When the barium cadmium arsenide Ba2CdAs2 [Cmc21, no. 36] is calculated with r2SCAN+rVV10, the D_calc is 5.53 g/cc, the formation energy with respect to competing phases is -60 meV atom⁻¹ and the cohesive energy (E_coh) is 3.54 eV per atom.

When NiZr2N2 [I4/mmm] is calculated with r2SCAN, the D_calc is 7.41 g/cc, the formation energy with respect to competing phases is 2 meV atom⁻¹, the cohesive energy (E_coh) is 6.68 eV per atom and the DOS at the Fermi level is 0.40 per eV per atom.

We ran r2SCAN+rVV10 on Ba2AlSbS5 [Pnma, no. 62] and found that its D_calc is 4.01 g/cc, its formation energy with respect to competing phases is -21 meV atom⁻¹ and its cohesive energy (E_coh) is 4.59 eV per atom.

When the calcium vanadium oxide CaV2O5 [Pmmn, no. 59] is calculated with r2SCAN+U, the D_calc is 3.69 g/cc and the formation energy with respect to competing phases is -16 meV atom⁻¹.

When Ta2BC [Cmcm, no. 63] is calculated with r2SCAN, the D_calc is 14.11 g/cc, the formation energy with respect to competing phases is 46 meV atom⁻¹, the cohesive energy (E_coh) is 8.17 eV per atom and the DOS at the Fermi level is 0.32 per eV per atom.

When Zn2Si2AsP3 [C2, no. 5] is calculated with r2SCAN, the D_calc is 3.78 g/cc, the formation energy with respect to competing phases is 4 meV atom⁻¹ and the cohesive energy (E_coh) is 3.53 eV per atom.

We ran r2SCAN+U on the calcium iron fluoride CaFeF5 [P21/c, no. 14] and found that its D_calc is 3.19 g/cc and its formation energy with respect to competing phases is 15 meV atom⁻¹. When it is measured, the density is 3.22 g/cm³.

We ran r2SCAN on the hafnium aluminum carbide Hf4AlC3 [P63/mmc, no. 194] and found that its D_calc is 11.07 g/cc, its formation energy with respect to competing phases is 0 meV atom⁻¹, its cohesive energy (E_coh) is 7.43 eV per atom and its DOS at the Fermi level is 0.16 per eV per atom.

We ran r2SCAN+rVV10 on Ba3Bi2O8 [R-3m] and found that its D_calc is 6.71 g/cc, its formation energy with respect to competing phases is 117 meV atom⁻¹ and its cohesive energy (E_coh) is 4.63 eV per atom.

We ran r2SCAN+rVV10 on the tin selenide Sn5Se6 [C2/m, no. 12] (no spin) and found that its D_calc is 5.40 g/cc and its cohesive energy (E_coh) is 3.42 eV per atom.

When Ba2OI2 [Ibam, no. 72] is calculated with r2SCAN, the D_calc is 4.95 g/cc, the formation energy with respect to competing phases is -40 meV atom⁻¹ and the cohesive energy (E_coh) is 4.37 eV per atom.

We ran r2SCAN+rVV10 on the bismuth sulfide Bi8S3 [R-3m, no. 166] and found that its D_calc is 8.67 g/cc, its formation energy with respect to competing phases is 37 meV atom⁻¹, its cohesive energy (E_coh) is 2.86 eV per atom and its DOS at the Fermi level is 0.06 per eV per atom.

When the copper cobalt oxide Cu2CoO4 [Fd-3m, no. 227] is calculated with r2SCAN, the D_calc is 6.00 g/cc, the formation energy with respect to competing phases is 78 meV atom⁻¹ and the cohesive energy (E_coh) is 4.26 eV per atom.

We ran r2SCAN on Sr-åkermanite (Sr2MgSi2O7) [P-421m] and found that its D_calc is 3.68 g/cc, its formation energy with respect to competing phases is -18 meV atom⁻¹ and its cohesive energy (E_coh) is 6.12 eV per atom.

We ran r2SCAN on HfP2S6 [Fdd2, no. 43] and found that its D_calc is 2.88 g/cc, its formation energy with respect to competing phases is -35 meV atom⁻¹ and its cohesive energy (E_coh) is 4.23 eV per atom.

When BaFe2H6 [P6/mmm] is calculated with r2SCAN, the D_calc is 4.57 g/cc, the formation energy with respect to competing phases is 10 meV atom⁻¹, the cohesive energy (E_coh) is 3.08 eV per atom and the DOS at the Fermi level is 0.16 per eV per atom.